We ran DFT (PBE) on the (101) surface of KInTe2 (I4/mcm) (11.3 Å film) and found that its E_surf is 0.28 J m-2. We ran DFT (PBE) on the (0001) face of D019 NbCo3 (8.3 Å slab) and found that its E_surf is 2.64 J m-2. When the (100) face of orthorhombic MoGeSi (Cmmm, orthorhombic) (7.0 Å slab) is calculated with optB88-vdW (remark: doubtful: it includes the strain energy of another functional's geometry), the E_surf is 1.96 J m-2. When a v(Te)^{×} center in a sheet of MoSeTe (cell size N_atoms = 36) is calculated with DFT (PBE), the theoretical largest energy gap near the Fermi level is 0.963 eV and the theoretical HOMO-LUMO energy gap ΔE_HL is 0.963 eV.